Simulation summary

r2SCAN+rVV10 run on Ba₄AuSb₂ (R-3m, #166) finished: real part of the dielectric function at 633 nm = 10, ε2 at 633 nm = 6.4
r2SCAN run on Hf₆RhAl₂ (P-62m, #189) finished: real part of the dielectric function at 633 nm = 5.3, ε2 at 633 nm = 19
r2SCAN run on Sc₄GaS₃ (I4/mmm, #139) finished: real part of the dielectric function at 633 nm = 0.15, ε2 at 633 nm = 13
r2SCAN run on KCu₄Sb₂ (R-3m, #166) finished: real part of the dielectric function at 633 nm = 6.2, ε2 at 633 nm = 7.4
r2SCAN run on V₅W₆Mo (Immm, #71) finished: real part of the dielectric function at 633 nm = 0.11, ε2 at 633 nm = 24
r2SCAN run on V3MnAl2 (P4mm) finished: real part of the dielectric function at 633 nm = 9.8, ε2 at 633 nm = 26
r2SCAN run on CrCo2Ni (P4/mmm) finished: real part of the dielectric function at 633 nm = -0.75, ε2 at 633 nm = 48
r2SCAN run on Hf₂RuRh (Fm-3m, #225) finished: real part of the dielectric function at 633 nm = 0.83, ε2 at 633 nm = 13
r2SCAN run on DyFe₄Al₈ (I4/mmm, #139) finished: real part of the dielectric function at 633 nm = 0.03, ε2 at 633 nm = 18
r2SCAN run on La₂MgIr₃Si₄ (P-4m2, #115) finished: real part of the dielectric function at 633 nm = -3.4, ε2 at 633 nm = 11
r2SCAN run on SrCuAgSn₂ (I-4m2, #119) finished: real part of the dielectric function at 633 nm = 4.6, ε2 at 633 nm = 12
r2SCAN run on La2YAg2Al7 (R-3m) finished: real part of the dielectric function at 633 nm = 0.19, ε2 at 633 nm = 34